DFT results

ordered InAs$_{0.6}$P$_{0.2}$Sb$_{0.2}$ (P1) by r2SCAN-L (remark: doubtful: it includes the strain energy of another functional's geometry) -> mixing enthalpy with respect to I$\bar{4}$ In$_5$As$_4$Sb and I$\bar{4}$ In$_5$P$_4$Sb 0.804 meV/atom